rev-vdW-DF2//r²SCAN+rVV10 run on amorphous AlF3 (a-AlF3), reaction Al(NMe2)2* + F* + Ga(NMe2)3(g) → Al(NMe2)3* + GaF(NMe2)2(g) at a top Al atom (originally bonded to 5 F), periodic surface cell, 1.39 nm² in area (remark: not checked against measurements; one site of one small amorphous model) finished: reaction energy of the ligand's uptake = 0.65 eV
r²SCAN+rVV10 run on fluorinated bixbyite Y2O3(111), with 3.1 F per nm², reaction Y(acac)2* + F* + Hacac(g) → Y(acac)3* + HF(g) at a top Y atom (originally bonded to 3 O and 3 F), 1.94 nm² cell (remark: not checked against measurements; a state may be metastable) finished: reaction energy of the ligand's uptake = 0.57 eV
rev-vdW-DF2//r²SCAN+rVV10 run on ScF3(100) surface at a six-coordinate site, reaction Sc(CH3)2* + F* + CH4(g) → Sc(CH3)3* + HF(g) at a top Sc atom (originally bonded to 6 F), periodic surface cell, 1.62 nm² in area (remark: not checked against measurements) finished: reaction energy of the ligand's uptake = 3.01 eV
RPBE//r²SCAN+rVV10 run on amorphous Al2O3 with 7.2×10¹⁴ F atoms/cm², reaction Al* + F* + CH4(g) → Al(CH3)* + HF(g) at a top Al atom (originally bonded to 2 O and 2 F), periodic surface cell, 1.11 nm² in area (remark: not checked against measurements; one patch of a glass that a learned potential made; the surface is metastable, as it has a lower form) finished: reaction energy of the ligand's uptake = 1.84 eV
r²SCAN+rVV10 run on Cu(111) with an adatom, reaction Cu* + HCOOH(g) → Cu(HCOO)* + 0.5 H2(g) at the added Cu atom (originally bonded to 3 Cu), 1.37 nm² cell (remark: not checked against measurements) finished: reaction energy of the ligand's uptake = -1.22 eV
rev-vdW-DF2//r²SCAN+rVV10 run on LaF3(0001), reaction La(CH3)2* + F* + Al(CH3)3(g) → La(CH3)3* + AlF(CH3)2(g) at a top La atom (originally bonded to 9 F), 1.33 nm² cell (remark: not checked against measurements) finished: reaction energy of the ligand's uptake = 1.28 eV
HSE06-D3(BJ)//r²SCAN+rVV10 run on CoCl2(10-14), reaction CoI* + Cl* + HI(g) → CoI2* + HCl(g) at a top Co atom (originally bonded to 5 Cl), periodic surface cell, 1.49 nm² in area (remark: not checked against measurements) finished: reaction energy of the ligand's uptake = -0.23 eV
ωB97M-V//r²SCAN+rVV10 run on ZnF2(110), reaction Zn* + TMEDA(g) → Zn(TMEDA)* (TMEDA = tetramethylethylenediamine) at a top Zn atom (originally bonded to 5 F), periodic surface cell, 1.65 nm² in area (remark: not checked against measurements) finished: reaction energy of the ligand's uptake = -2.68 eV
HSE06-D3(BJ)//r²SCAN+rVV10 run on SnF4(001), reaction Sn(CH3)* + F* + Al(CH3)3(g) → Sn(CH3)2* + AlF(CH3)2(g) at a top Sn atom (originally bonded to 6 F), periodic surface cell, 1.65 nm² in area (remark: not checked against measurements; a state may be metastable) finished: reaction energy of the ligand's uptake = -0.25 eV
r²SCAN+rVV10 run on fluorinated monoclinic ZrO2(-111), with 18.0 F per nm², reaction ZrH3* + F* + SiH4(g) → ZrH4* + SiH3F(g) at a top Zr atom (originally bonded to already come out onto the surface, 6.4 Å from its site, and has 6 F), in a rebuilt form of the surface, 1.33 nm² cell (remark: not checked against measurements; includes a rearrangement of the surface; the surface has many rebuilt forms, and lower ones may exist; the surface is metastable, as it has a lower form) finished: reaction energy of the ligand's uptake = 0.98 eV
rev-vdW-DF2//r²SCAN+rVV10 run on fivefold site on the (01-12) surface of GaF3, reaction Ga(NMe2)* + F* + HNMe2(g) → Ga(NMe2)2* + HF(g) at a top Ga atom (originally bonded to 5 F), periodic surface cell, 2.01 nm² in area (remark: not checked against measurements; a state may be metastable; a structure isn't fully relaxed; its electronic state is in doubt) finished: reaction energy of the ligand's uptake = -0.75 eV
RPBE//r²SCAN+rVV10 run on bare Cu2O(111), reaction Cu* + HCOOH(g) → Cu(HCOO)* + H* (on O) at a top Cu atom (originally bonded to 1 O), 1.24 nm² cell (remark: not checked against measurements) finished: reaction energy of the ligand's uptake = -0.81 eV
r²SCAN+rVV10 run on β-ZrF4(-111) slab, reaction Zr(acac)3* + F* + Sn(acac)2(g) → Zr(acac)4* + SnF(acac)(g) at a top Zr atom (originally bonded to 6 F), periodic surface cell, 1.80 nm² in area (remark: not checked against measurements; a state may be metastable) finished: reaction energy of the ligand's uptake = 0.23 eV
HSE06-D3(BJ)//r²SCAN+rVV10 run on surface-fluorinated rutile-type SnO2(110) with an areal F density of 9.3 nm⁻², reaction Sn(acac)2* + F* + Hacac(g) → Sn(acac)3* + HF(g) at a top Sn atom (originally bonded to 5 O and 1 F), periodic surface cell, 1.29 nm² in area (remark: not checked against measurements; a state may be metastable; crowded by its periodic images; sensitive to the slab's thickness) finished: reaction energy of the ligand's uptake = 0.80 eV
HSE06-D3(BJ)//r²SCAN+rVV10 run on fluorinated β-Ga2O3(010), with 11.6 F per nm², reaction Ga* + F* + HNMe2(g) → Ga(NMe2)* + HF(g) at a top Ga atom (originally bonded to 3 F and 2 O), 1.37 nm² cell (remark: not checked against measurements; the surface is metastable, as it has a lower form) finished: reaction energy of the ligand's uptake = -0.57 eV
rev-vdW-DF2//r²SCAN+rVV10 run on β-ZrF4(100) slab, reaction ZrI2* + F* + SiI4(g) → ZrI3* + SiFI3(g) at a top Zr atom (originally bonded to 6 F), periodic surface cell, 1.54 nm² in area (remark: not checked against measurements) finished: reaction energy of the ligand's uptake = 0.85 eV
RPBE//r²SCAN+rVV10 run on fluorinated (10-10)-oriented wurtzite ZnO, fluorine areal density 11.9×10¹⁴ cm⁻², reaction ZnI* + F* + HI(g) → ZnI2* + HF(g) at a top Zn atom (originally bonded to 4 F and 1 O), periodic surface cell, 1.34 nm² in area (remark: not checked against measurements; a state may be metastable; the surface is metastable, as it has a lower form) finished: reaction energy of the ligand's uptake = -0.07 eV
r²SCAN+rVV10 run on amorphous HfOF2, reaction HfBr2* + F* + HBr(g) → HfBr3* + HF(g) at a top Hf atom (originally bonded to 6 F), 1.39 nm² cell (remark: not checked against measurements; a state may be metastable; one site of one small amorphous model) finished: reaction energy of the ligand's uptake = 0.39 eV
rev-vdW-DF2//r²SCAN+rVV10 run on fluorinated bixbyite In2O3(111), with 3.4 F per nm², reaction In* + F* + HNMe2(g) → In(NMe2)* + HF(g) at a top In atom (originally bonded to 3 O and 3 F), 1.78 nm² cell (remark: not checked against measurements) finished: reaction energy of the ligand's uptake = 0.71 eV
rev-vdW-DF2//r²SCAN+rVV10 run on δ-ZnCl2(100) surface, reaction Zn* + NMe3(g) → Zn(NMe3)* at a top Zn atom (originally bonded to 4 Cl), periodic surface cell, 1.82 nm² in area (remark: not checked against measurements) finished: reaction energy of the ligand's uptake = -0.82 eV
ωB97M-V//r²SCAN+rVV10 run on fluorinated anatase TiO2(101) surface bearing 10.3 F per nm², reaction Ti(hfac)* + F* + Hhfac(g) → Ti(hfac)2* + HF(g) at a top Ti atom (originally bonded to 4 O and 2 F), periodic surface cell, 1.16 nm² in area (remark: not checked against measurements; a state may be metastable; crowded by its periodic images) finished: reaction energy of the ligand's uptake = 0.98 eV
RPBE//r²SCAN+rVV10 run on MgF2(110), reaction Mg* + F* + Ga(NMe2)3(g) → Mg(NMe2)* + GaF(NMe2)2(g) at a top Mg atom (originally bonded to 5 F), periodic surface cell, 1.58 nm² in area (remark: not checked against measurements) finished: reaction energy of the ligand's uptake = 2.02 eV
HSE06-D3(BJ)//r²SCAN+rVV10 run on amorphous HfO2 with 6.7 F per nm², reaction Hf(Me2amd)2* + F* + H(Me2amd)(g) → Hf(Me2amd)3* + HF(g) (Me2amd = N,N'-dimethylacetamidinate) at a top Hf atom (originally bonded to 5 F and 1 O), 1.19 nm² cell (remark: not checked against measurements; a state may be metastable; crowded by its periodic images; one patch of a glass that a learned potential made; the surface is metastable, as it has a lower form) finished: reaction energy of the ligand's uptake = 0.04 eV
RPBE//r²SCAN+rVV10 run on amorphous HfF4 (a-HfF4), reaction Hf* + F* + SiCl4(g) → HfCl* + SiFCl3(g) at a top Hf atom (originally bonded to 6 F), periodic surface cell, 1.39 nm² in area (remark: not checked against measurements; one site of one small amorphous model) finished: reaction energy of the ligand's uptake = -0.13 eV
rev-vdW-DF2//r²SCAN+rVV10 run on amorphous AlOF (a-AlOF), reaction Al(Me2amd)* + F* + H(Me2amd)(g) → Al(Me2amd)2* + HF(g) (Me2amd = N,N'-dimethylacetamidinate) at a top Al atom (originally bonded to 4 F and 2 O), on a reconstructed surface, cell area 1.39 nm² (remark: not checked against measurements; a state may be metastable; one site of one small amorphous model) finished: reaction energy of the ligand's uptake = 1.55 eV
RPBE//r²SCAN+rVV10 run on YF3(010), reaction Y* + F* + HCOOH(g) → Y(HCOO)* + HF(g) at a top Y atom (originally bonded to 8 F), periodic surface cell, 1.66 nm² in area (remark: not checked against measurements) finished: reaction energy of the ligand's uptake = 0.40 eV
RPBE//r²SCAN+rVV10 run on InF3(01-12), reaction In(HCOO)2* + F* + HCOOH(g) → In(HCOO)3* + HF(g) at a top In atom (originally bonded to 6 F), 1.17 nm² cell (remark: not checked against measurements; a state may be metastable) finished: reaction energy of the ligand's uptake = 0.58 eV
rev-vdW-DF2//r²SCAN+rVV10 run on MgCl2(10-14), reaction Mg* + TMEDA(g) → Mg(TMEDA)* (TMEDA = tetramethylethylenediamine) at a top Mg atom (originally bonded to 5 Cl), 1.56 nm² cell (remark: not checked against measurements) finished: reaction energy of the ligand's uptake = -1.46 eV
HSE06-D3(BJ)//r²SCAN+rVV10 run on bare hexagonal La2O3(0001), reaction La(OCH3)* + CH3OH(g) → La(OCH3)2* + H* (on O) at a top La atom (originally bonded to 6 O), 1.20 nm² cell (remark: not checked against measurements) finished: reaction energy of the ligand's uptake = -1.36 eV
HSE06-D3(BJ)//r²SCAN+rVV10 run on LiF(100), reaction Li* + F* + SiH4(g) → LiH* + SiH3F(g) at a top Li atom (originally bonded to 5 F), periodic surface cell, 1.18 nm² in area (remark: not checked against measurements) finished: reaction energy of the ligand's uptake = 1.44 eV
rev-vdW-DF2//r²SCAN+rVV10 run on Co(0001) with an adatom, reaction CoCl2* + NH3(g) → CoCl2(NH3)* at the added Co atom (originally bonded to 3 Co), periodic surface cell, 1.31 nm² in area (remark: not checked against measurements; a state may be metastable) finished: reaction energy of the ligand's uptake = -0.97 eV
ωB97M-V//r²SCAN+rVV10 run on β-PbF2(111) slab, reaction Pb* + F* + Sn(acac)2(g) → Pb(acac)* + SnF(acac)(g) at a top Pb atom (originally bonded to 7 F), periodic surface cell, 1.35 nm² in area (remark: not checked against measurements) finished: reaction energy of the ligand's uptake = -0.32 eV